{"formula": "Ti3VNi2Al6", "sg": "P2/m, #10", "xc": "GGA-PBEsol", "average of the 12 shortest interatomic distances from the V site [Å]": 2.743}
{"formula": "WV3Si2Ge2", "sg": "Pm", "xc": "r2SCAN meta-GGA", "average of the 12 shortest interatomic distances from the V site [Å]": 2.732}
{"formula": "VMnB8", "sg": "P2/m", "xc": "GGA-PBE", "average of the 12 shortest interatomic distances from the V site [Å]": 2.190}
{"formula": "HfVSiGe", "sg": "Cm, #8", "xc": "GGA-PBEsol", "average of the 12 shortest interatomic distances from the V site [Å]": 2.749}